{"compound": "α-cristobalite SiO2(101) with 4.9 single silanols per nm²", "system": "C atom (in C7H9Ru; bonded to 3 H and C) of the adsorbed product of the step O-H* + Ru(EtCp)(dmpd) → O-Ru(EtCp)* + Hdmpd (dmpd = 2,4-dimethylpentadienyl), coverage 0.61 per nm²", "method": "r2SCAN+rVV10", "remark": "the product may have lower forms", "d(C–H) [Å]": 1.09, "internuclear distance of the carbon-carbon bond [Å]": 1.53, "vertical offset Δz from the highest non-H atom of the pre-adsorption surface [Å]": 1.9}
{"compound": "hydroxyl-covered monoclinic HfO2(-111) with OH densities of 2.3 nm⁻² (terminal) and 2.3 nm⁻² (bridging)", "system": "C atom (bonded to 2 H, C and S) of intact adsorbed EtSH, 0.76 nm⁻² coverage", "method": "r2SCAN+rVV10", "d(C–H) [Å]": 1.09, "internuclear distance of the carbon-carbon bond [Å]": 1.52, "d(C–S) [Å]": 1.83, "vertical offset Δz from the highest non-H atom of the pre-adsorption surface [Å]": 1.6}